DFT results

Mn2TeO6 (space group P-31m, #162)
functional: r2SCAN+U
calculated energy gap: 0.00 eV

TmScTeS2 (space group Imm2)
functional: HSE06
remark: 4f levels left out
calculated energy gap: 2.04 eV

NaPbBiTe3 (space group Imm2, #44)
functional: r2SCAN+rVV10
calculated energy gap: 0.21 eV

Th(SeO3)2 (space group C2/c, #15)
functional: DD-r2SCANH with spin-orbit coupling
calculated energy gap: 7.20 eV

LiFeGe (space group Cmcm, #63), spin-paired calculation
functional: r²SCAN
calculated energy gap: 0.00 eV

BaSrTiO4 (space group P21, #4)
functional: HSE06
calculated energy gap: 5.15 eV

LiCuTe (space group F-43m)
functional: HSE06
calculated energy gap: 1.98 eV

BaLaGaO4 (space group Pnma)
functional: HSEsol
calculated energy gap: 5.63 eV

Lu2Mn3Ir (space group P63/mmc)
functional: r²SCAN
calculated energy gap: 0.00 eV

FePdCl6 (space group C2, #5)
functional: r2SCAN+U
calculated energy gap: 0.84 eV

Al(CO3)F (space group P-62c)
functional: an optimally tuned hybrid
calculated energy gap: 11.05 eV

Ni(SH)2 (space group R-3, #148)
functional: HSE06
calculated energy gap: 2.24 eV

ZrSbSe2 (space group P-3m1, #164)
functional: HSE06
calculated energy gap: 0.00 eV

LiAlTe2 (space group I-42d, #122)
functional: DD-RSH-CAM with spin-orbit coupling
calculated energy gap: 3.37 eV

Rh2TeBr4Cl (space group P-1, #2)
functional: HSE06
calculated energy gap: 1.71 eV

CrV2O6 (space group P42/mnm, #136)
functional: PBE
calculated energy gap: 0.00 eV

Mg19Al6O28 (space group R-3m)
functional: r2SCANh
calculated energy gap: 6.56 eV

Ca2FeO4 (space group Pbca)
functional: r2SCAN+U
calculated energy gap: 0.44 eV

LuOCl (space group R-3m, #166)
functional: rev-vdW-DF2
calculated energy gap: 4.43 eV

Rb3HgF5 (space group P63/mcm, #193)
functional: HSE06
calculated energy gap: 3.74 eV

Ti2WOs3Si3 (space group Ima2, #46)
functional: PBE
calculated energy gap: 0.00 eV

Bi2WO6 (space group C2/m, #12)
functional: HSE06
calculated energy gap: 3.20 eV

TiNbZn (space group Cm)
functional: r²SCAN
calculated energy gap: 0.00 eV

cubic CsK2Sb
functional: HSEsol
calculated energy gap: 1.71 eV
experiment: band gap 1.0 eV (cubic, p-type photocathode)

Ti2F7 (space group I4/mmm)
functional: r2SCAN+U
calculated energy gap: 0.00 eV

Cs3Mo2Br3Cl6 (space group R3m, #160)
functional: r2SCAN+U+rVV10
calculated energy gap: 3.42 eV

GdMgAu2 (space group Fm-3m, #225)
functional: r2SCAN+rVV10
calculated energy gap: 0.00 eV

MgNiGe2O6 (space group C2/c, #15)
functional: r2SCAN+U
calculated energy gap: 3.03 eV

LaMoBO6 (space group P21, #4)
functional: PBE
calculated energy gap: 3.66 eV

KSbSe2 (space group P2/c, #13)
functional: PBE
calculated energy gap: 1.15 eV

Ba2InO3I (space group P4/nmm, #129)
functional: r2SCAN+rVV10
calculated energy gap: 2.37 eV

K4MnO3I2 (space group C2/m, #12)
functional: r2SCAN+rVV10
calculated energy gap: 2.13 eV